Simulation summary

crystal, symmetry, case, method, remark, result
InAs, #216, "stretched along [111] with all other stress components relaxed to a constant 8 GPa hydrostatic pressure, stress and strain in excess of their hydrostatic values", r2SCAN, -, stiffness of the softest long-wavelength acoustic mode at a tensile strain of 20% 3.8 GPa
TaC, #225, [110] tensile deformation with full transverse and shear relaxation, r2SCAN, past the first instability in r2SCAN, stiffness of the softest long-wavelength acoustic mode at a tensile strain of 10% 131.4 GPa; stiffness of the softest long-wavelength acoustic mode at a tensile strain of 12.5% 113.4 GPa; stiffness of the softest long-wavelength acoustic mode at a tensile strain of 20% 32.7 GPa; stiffness of the softest long-wavelength acoustic mode at a tensile strain of 30% -15.3 GPa
Al2MgO4, #227, "spinel, shear system (111)[11-2], other stress components relaxed", r2SCAN, -, minimum eigenvalue of the acoustic tensor at 31.5% shear strain 56.9 GPa
Be, #194, "under (10-10)[-12-10] shear, all other stress components relaxed", r2SCAN, -, minimum eigenvalue of the acoustic tensor at 14% shear strain 17.9 GPa
CdSe, #186, "wurtzite, uniaxial tension along [2-1-10], all other stress components relaxed", r2SCAN, -, stiffness of the softest long-wavelength acoustic mode at a tensile strain of 20% 2.8 GPa
Ru, #194, "under (10-11)[-12-10] shear, all other stress components relaxed", r2SCAN, -, minimum eigenvalue of the acoustic tensor at 10.5% shear strain 126.1 GPa
WC, #187, "WC structure, sheared on the (0001) plane in the [1-100] direction with 8 GPa superimposed hydrostatic pressure, other stresses relaxed, stress and strain measured from the pressurized state", r2SCAN, -, minimum eigenvalue of the acoustic tensor at 14% shear strain 82.6 GPa
Al2Pt, #225, "fluorite lattice, [111] tensile loading under constant 8 GPa hydrostatic confinement, all other strains free to relax, stress and strain as increments from the hydrostatic preload", r2SCAN, -, stiffness of the softest long-wavelength acoustic mode at a tensile strain of 7.5% 9.0 GPa
BeTe, #216, [100] tensile deformation with full transverse and shear relaxation, r2SCAN, -, stiffness of the softest long-wavelength acoustic mode at a tensile strain of 25% 6.5 GPa; stiffness of the softest long-wavelength acoustic mode at a tensile strain of 27.5% 5.2 GPa
GaSb, F-43m, "in tension along [100], other stresses relaxed", r2SCAN, -, stiffness of the softest long-wavelength acoustic mode at a tensile strain of 25% 4.4 GPa
Al3Ta, #139, "D022 structure, uniaxial tension along [001] at a constant hydrostatic pressure of 4 GPa, all other stress components relaxed, stress and strain measured from the hydrostatic state", r2SCAN, -, stiffness of the softest long-wavelength acoustic mode at a tensile strain of 15% 36.5 GPa